{"compound": "cubic Ca2RhPd", "space_group": "Fm-3m", "system": "neutral antisite calcium on the palladium sublattice (Ca_Pd), 32-atom cell, chemical potentials of the pure elements", "method": "PET-OMat-S (machine-learned potential)", "defect formation enthalpy ΔHf [eV]": 1.21}
{"compound": "ScZn2", "space_group": "P-62m", "system": "neutral Zn vacancy (next to 3 Sc and 6 Zn), 27-atom cell, Sc-rich", "method": "PBEsol", "defect formation enthalpy ΔHf [eV]": 0.69}
{"compound": "hexagonal HfAuAl", "space_group": "P-6m2", "system": "neutral antisite gold on the hafnium sublattice (Au_Hf), 36-atom cell, chemical potentials of the pure elements", "method": "LDA", "remark": "doubtful: it includes the strain energy of another functional's geometry", "defect formation enthalpy ΔHf [eV]": 1.34}
{"compound": "tetragonal CrNi9Cu2", "space_group": "P4/mmm", "system": "neutral antisite nickel on the chromium sublattice (Ni_Cr), 48-atom cell, chemical potentials of the pure elements", "method": "r2SCAN", "defect formation enthalpy ΔHf [eV]": 0.09}
{"compound": "tetragonal Mg9In2Al", "space_group": "P4/mmm", "system": "neutral nitrogen interstitial (N_i), 48-atom cell, chemical potentials of the pure elements", "method": "r2SCAN", "defect formation enthalpy ΔHf [eV]": -0.83}
{"compound": "monoclinic ordered SnS1.5Se0.25Te0.25", "space_group": "Cm", "system": "neutral sulfur vacancy (V_S) (site 4 of 4), 24-atom cell, chemical potentials of the pure elements", "method": "PET-OMAD-S+D3(BJ) (machine-learned potential)", "defect formation enthalpy ΔHf [eV]": 1.92}
{"compound": "monoclinic ordered Hf0.5Zr0.5SnS4", "space_group": "C2/m", "system": "neutral sulfur vacancy (V_S) (next to 1 Hf, 1 Sn and 1 Zr), 24-atom cell, chemical potentials of the pure elements", "method": "PET-OMAD-S (machine-learned potential)", "defect formation enthalpy ΔHf [eV]": 1.74}
{"compound": "trigonal dizirconium carbide (Zr2C)", "space_group": "P-3m1", "system": "neutral zirconium vacancy (V_Zr), C-rich case, periodic cell with 27 atoms", "method": "PBEsol", "defect formation enthalpy ΔHf [eV]": 3.86}
{"compound": "Ni5SiSe2", "system": "neutral antisite nickel on the selenium sublattice (Ni_Se) in a sheet, 32-atom cell, chemical potentials of the pure elements", "method": "HSE06", "remark": "doubtful: it includes the strain energy of another functional's geometry", "defect formation enthalpy ΔHf [eV]": 1.23}
{"compound": "hexagonal TaVSi", "space_group": "P-62m", "system": "neutral antisite vanadium on the silicon sublattice (6-fold site), 27-atom cell, chemical potentials of the pure elements", "method": "r2SCAN", "defect formation enthalpy ΔHf [eV]": 2.57}
{"compound": "Ba2GaAl4Si3", "space_group": "P-4m2", "system": "neutral Al vacancy (site 3 of 3), 40-atom cell, from the pure elements", "method": "MACE-MPA-0 (machine-learned potential)", "defect formation enthalpy ΔHf [eV]": 0.60}
{"compound": "VPd5Au2", "space_group": "I4/mmm", "system": "neutral H interstitial, 32-atom cell, from the pure elements", "method": "r2SCAN+D3(BJ)", "remark": "doubtful: it includes the strain energy of another functional's geometry", "defect formation enthalpy ΔHf [eV]": -0.41}
{"compound": "rhombohedral ordered In0.5Ga0.5Sb", "space_group": "R3m", "system": "neutral antisite gallium on the indium sublattice (Ga_In) (site 2 of 2), 32-atom cell, chemical potentials of the pure elements", "method": "HSE06", "remark": "doubtful: it includes the strain energy of another functional's geometry", "defect formation enthalpy ΔHf [eV]": -0.07}
{"compound": "rhombohedral Mg2Zn5S7", "space_group": "R3m", "system": "neutral sulfur vacancy (V_S) (site 3 of 7), 42-atom cell, chemical potentials of the pure elements", "method": "r2SCAN", "defect formation enthalpy ΔHf [eV]": 4.37}
{"compound": "MgAgCu2", "space_group": "I-4m2", "system": "neutral Cu-on-Ag antisite, 32-atom cell, from the pure elements", "method": "HSE06", "remark": "doubtful: it includes the strain energy of another functional's geometry", "defect formation enthalpy ΔHf [eV]": -0.05}
{"compound": "orthorhombic Hf3NbCN2", "space_group": "Imm2", "system": "neutral carbon vacancy (V_C), 35-atom cell, chemical potentials of the pure elements", "method": "PET-OMAD-S (machine-learned potential)", "defect formation enthalpy ΔHf [eV]": 1.37}